First-principles data

BaGaAlTe₄ in P4/nbm | PET-OMat-S (machine-learned potential) (remark: without LO-TO splitting) | maximum zone-center phonon frequency (no LO-TO splitting) 314 cm⁻¹
FeIr2Rh in I4/mmm | PET-OMat-S (machine-learned potential) | E_f -0.05 eV/atom
CaRu₂As₂ in I4/mmm, Sb_As, substitution level 1/10 | LAK | average DOS within approximately ±0.4 eV of the Fermi level 0.314 states/eV per atom
HgZn3S3Te in P3m1, Se substituting for S (next to 3 Hg and 1 Zn), 1 in 12 | r2SCAN | ΔE_sub 0.18 eV
CaSc₂Pd₂(100) surface in P4/mbm, 3.9 Å slab | HSE06 | computed VBM–CBM gap 0.00 eV
InGa₂B₂As₅ in Cm, Va_As× (site 3 of 5), supercell of 30 atoms | r2SCAN | mean outward displacement of first-shell atoms from the defect site 0.274 Å | largest displacement of a host atom 0.634 Å
InBiS₂ in C2/m | HSE06 (remark: doubtful: it includes the strain energy of another functional's geometry) | E_f -0.46 eV/atom
Pd₅Ni(110) surface in P4/mmm, 7.7 Å slab | PBEsol | computed VBM–CBM gap 0.00 eV
Cs₂PbSbH(010) surface in P2₁/m, 13.9 Å slab | PBEsol+D3(BJ) (remark: doubtful: it includes the strain energy of another functional's geometry) | γ_surf 0.52 J/m²
ScPdP in P31m, Ag_Pd, substitution level 1/9 | rMS-RPBEl (remark: doubtful: it includes the strain energy of another functional's geometry) | ΔE_sub 1.44 eV
YTlSSe in P6₃mc | HISS (remark: doubtful) | conduction-band effective mass 0.43 m_0
ScAg₃As₂O₇N in P1, middle impurity pair | PBEsol (remark: doubtful: the reference from which the result counts may be unsound) | pairwise interaction energy ΔE_int (positive = repulsive) -1.130 eV
ordered In₀.₅Al₀.₅N in Pmm2, Sc_In (site 1 of 2), substitution level 1/12 | PBEsol | ΔE_sub -3.63 eV
InAl₂N₃ in Imm2, Va_N× (next to 2 Al), relative to the pure elements, supercell of 54 atoms | vdW-DF2 (remark: doubtful: it includes the strain energy of another functional's geometry) | E_form 3.00 eV
ScInAl2N4 in Pmm2, neutral N vacancy (site 1 of 4), 32-atom cell, from the pure elements | TM (remark: doubtful: it includes the strain energy of another functional's geometry) | E_form 3.27 eV
La₂IrAgZn in P-1, Ag_Ir×, supercell of 30 atoms | PBEsol | average DOS within approximately ±0.4 eV of the Fermi level 0.749 states/eV per atom
HfIn₂, (010) slab, thickness ~14 Å, Cd replacing the outermost In atoms | HISS | computed VBM–CBM gap 0.00 eV
ZrNiGe(001) surface in Pnma, 10.9 Å slab | HISS | average DOS within approximately ±0.2 eV of the Fermi level 0.299 states/eV per atom
In3NSb2 in I-4m2, neutral In vacancy (next to 2 N), 30-atom cell | HSE06 | average DOS within approximately ±0.4 eV of the Fermi level 0.197 states/eV per atom
CdZn5S4Se2 in Pm, neutral Se-on-S antisite (site 3 of 4), 24-atom cell, from the pure elements | PBEsol | E_form 0.32 eV
TiTa₂AlC₂ in P6₃/mmc, Va_Ta×, relative to the pure elements, supercell of 48 atoms | r2SCAN | E_form 4.45 eV
4Ha-NbSe₂, Bi_Se (site 4 of 4), substitution level 1/24 | LDA (remark: doubtful: the average over energy may be far from the value at the Fermi level itself, and can even change the other way) | average DOS within approximately ±0.4 eV of the Fermi level 0.750 states/eV per atom
AgCrSnSe₄ in Imma | GAM | average DOS within approximately ±0.4 eV of the Fermi level 0.261 states/eV per atom | spin polarisation in the vicinity of the Fermi level 31.83 % | maximum local spin moment 3.418 μB
Y₈As₃Te₄Se in R-3m, Va_Y× (next to 3 As and 3 Te), supercell of 32 atoms | PBEsol | average DOS within approximately ±0.4 eV of the Fermi level 0.336 states/eV per atom
CdInSbS in R3m | TM | computed VBM–CBM gap 0.00 eV
MgAl2GeN4 in I-42m, (100) surface, 9.0 Å film | HSE06 | computed direct gap Eg,dir 0.829 eV
antarcticite (CaH₁₂O₆Cl₂) | r2SCAN | cell length a 7.842 Å | cell parameter along the c axis 3.902 Å [expt.: a = 7.876, c = 3.955 Å (antarcticite)]
Ni₃Au₂CuSn₆ in P-31m, Ni_Au×, relative to the pure elements, supercell of 36 atoms | r2SCAN | E_form 0.05 eV
Si₂S₃ in R-3 | HSE06 | computed VBM–CBM gap 1.17 eV
SrPtSb₂ in Cmcm | r2SCAN | crystal density 8.090 g/cm³ | nearest-neighbor distance averaged over all atoms 2.854 Å | cell length a 4.722 Å | b lattice parameter 18.16 Å | cell parameter along the c axis 5.039 Å | average distance between Sb and its 3 nearest neighbours 2.760 Å
Ba₂SrSnO in P4/mmm | MACE-MPA-0 (machine-learned potential) | E_f -1.47 eV/atom
Ba₂Hg in I4/mmm, In_Hg, substitution level 1/9 | r2SCAN | average DOS within approximately ±0.4 eV of the Fermi level 0.889 states/eV per atom